Crystal, Space group, Theory, Result
Ga4Mn, No. 229, DFT-r2SCAN, shortest Mn–Ga distance 2.41 Å
BaLaAuTe3, Cmcm, r2SCAN+rVV10, shortest Au–Te distance 2.78 Å; shortest La–Te distance 3.18 Å; shortest Ba–Te distance 3.47 Å
O5SbV, No. 15, DFT-r2SCAN, shortest V–O distance 1.70 Å; shortest Sb–O distance 1.92 Å
InO8RbW2, No. 164, DFT-r2SCAN, shortest W–O distance 1.74 Å; shortest In–O distance 2.13 Å; shortest Rb–O distance 3.02 Å
CsF4Ti, No. 129, r2SCAN+U, shortest Ti–F distance 1.89 Å; shortest Cs–F distance 3.00 Å
SrMn(BO3)2, R-3, r2SCAN+U, shortest B–O distance 1.37 Å; shortest Mn–O distance 1.90 Å; shortest Sr–O distance 2.53 Å
NdSbTe, No. 129, r2SCAN+rVV10, NN Sb–Sb separation 3.05 Å; shortest Nd–Te distance 3.20 Å
Ba2SSe, No. 166, r2SCAN+rVV10, shortest Ba–S distance 3.21 Å; shortest Ba–Se distance 3.29 Å
SrSc2F8, C2/m, DFT-r2SCAN, shortest Sc–F distance 2.11 Å; shortest Sr–F distance 2.54 Å
Sr3Lu4O9, R3, DFT-r2SCAN, shortest Lu–O distance 2.16 Å; shortest Sr–O distance 2.49 Å
F10FrY3, No. 225, DFT-r2SCAN, shortest Y–F distance 2.23 Å; shortest Fr–F distance 2.89 Å
MnO8Sb2Sn, No. 65, r2SCAN+U, shortest Sb–O distance 1.95 Å; shortest Sn–O distance 2.03 Å; shortest Mn–O distance 2.12 Å